Simulation summary

Compound, Space group, Functional, net spin moment [Bohr magnetons per atom]
Li3FeO4, Cmmm, r2SCAN+U, 0.0
KTlO, C2/m, r2SCAN+rVV10, 0.0